formula & space group & system & method & result \\
\hline
monoclinic MgPb$_4$Te$_4$Se & C2/m & - & PET-OMAD-S (machine-learned potential) & elastic-constant Debye temperature T$_D$ 174.7 K \\
tetragonal AuBSe$_2$ & I$\bar{4}$2d & - & SOGGA11 & ΔE$_f$ 0.16 eV atom⁻¹ \\
monoclinic AgAlTe$_2$O$_8$ & C2/m & - & DFT (LDA) & computed energy band gap 0.37 eV \\
monoclinic strontium gallium tantalate & C2/m & - & DFT-PBEsol & lattice parameter a 9.624 Å; b-axis lattice constant 5.558 Å; lattice constant c 5.585 Å; volumetric mass density 7.122 g/cm3; mean nearest-neighbour (NN) spacing 2.090 Å; β (conventional cell) 125.4 deg \\
monoclinic Pd$_3$AgAuSn & Pm & - & hybrid DFT (HSE06) & computed energy band gap 0.00 eV \\
PbGe3O8 & Cmmm & - & DFT-PBEsol & mean atomic volume 10.5 Å3/atom \\
chalcopyrite copper gallium telluride & I$\bar{4}$2d & +1.5% axial strain in the [001] direction & hybrid DFT (HSE06) & mean atomic volume 27.8 Å3/atom \\
γ′-Ni3Al & Pm-3m & -0.8% biaxial strain in the (001) plane & DFT-PBEsol & softest optical mode frequency at q = 0 (negative if unstable) 214.4 cm⁻¹ \\
rhombohedral Nb$_2$GeSn & R$\bar{3}$m & using the Pb$_2$GeSn cell parameters & rev-vdW-DF2 & average DOS within approximately ±0.2 eV of the Fermi level 1.097 states/eV per atom \\
monoclinic Ba$_3$Sr$_3$AsP$_2$Br$_3$ & Cm & - & PET-MAD-S 1.6 (machine-learned potential) & bulk modulus K 28 GPa \\
tetragonal CsRb$_2$TaPo$_4$ & I$\bar{4}$2m & - & DFT (r2SCAN) & computed E$_g$ (direct) 1.387 eV \\
trigonal LaPbSbO$_6$ & P312 & pressure: 15 GPa & DFT (r2SCAN) & softest optical mode frequency at q = 0 (negative if unstable) -41.84 cm⁻¹; mean clamped-ion dielectric constant 4.082; static refractive index n(0) averaged over directions 2.020; birefringence (n$_e$ − n$_o$) -0.142 \\
rhombohedral CsInO$_2$ & R3m & - & DFT (LDA) & computed energy band gap 2.11 eV \\
monoclinic V$_{10}$InGa & C2/m & (100) plane strained biaxially by +2%, remaining dimensions unchanged & DFT (r2SCAN) & mean nearest-neighbour (NN) spacing 2.544 Å; shortest bond length from Ga to its first coordination sphere 2.701 Å; longest Ga–X distance (X = first-shell neighbor) 3.159 Å \\
cubic perovskite barium metasilicate & - & - & MACE-MPA-0 (machine-learned potential) & softest optical mode frequency at q = 0 (negative if unstable) -198.7 cm⁻¹ \\
rhombohedral LaGaO3 & R-3c & +3.6% biaxial strain in the (0001) plane & DFT-PBEsol & E(ε) − E(0) 33.06 meV atom⁻¹; mean in-plane normal stress in the tension-positive convention 12.05 GPa \\